Computed values

Mg-doped antipolar orthorhombic Pbca ZrO2 with 3.12% Mg on the cation sites and 1.56% charge-compensating O vacancies on the O sites, clamped to the polar phase's (001) plane at -1% biaxial strain, in its own lowest orientation, one quasi-random Zr31MgO63 cell
functional: r²SCAN+rVV10
mean Bader charge of Mg: 1.77 e
mean Bader charge of Zr: 2.69 e
mean Bader charge of O: -1.35 e

Mg-doped monoclinic ZrO2 (P21/c) with Mg on 6.25% of cation sites and charge-compensating vacancies on 3.12% of O sites, clamped to the polar phase's (001) plane at -2% biaxial strain, in its own lowest orientation, one quasi-random Zr30Mg2O62 cell
functional: r²SCAN+rVV10
mean Bader charge of Mg: 1.76 e
mean Bader charge of Zr: 2.67 e
mean Bader charge of O: -1.35 e

Mg-doped monoclinic Hf0.5Zr0.5O2 (P21/c) with Mg on 6.25% of cation sites and charge-compensating vacancies on 3.12% of O sites, clamped to the polar phase's (111) plane at +2% biaxial strain, in its own lowest orientation, one quasi-random Hf15Zr15Mg2O62 cell
functional: r²SCAN+rVV10
mean Bader charge of Mg: 1.77 e
mean Bader charge of Hf: 2.71 e
mean Bader charge of Zr: 2.68 e
mean Bader charge of O: -1.36 e

Mg-doped antipolar orthorhombic Pbca HfO2 with 6.25% Mg on the cation sites and 3.12% charge-compensating O vacancies on the O sites, stress-free, one quasi-random Hf30Mg2O62 cell
functional: r²SCAN+rVV10
mean Bader charge of Mg: 1.77 e
mean Bader charge of Hf: 2.72 e
mean Bader charge of O: -1.37 e

Mg-doped monoclinic HfO2 (P21/c) with Mg on 3.12% of cation sites and charge-compensating vacancies on 1.56% of O sites, clamped to the polar phase's (111) plane at +2% biaxial strain, in its own lowest orientation, one quasi-random Hf31MgO63 cell
functional: r²SCAN+rVV10
mean Bader charge of Mg: 1.77 e
mean Bader charge of Hf: 2.72 e
mean Bader charge of O: -1.36 e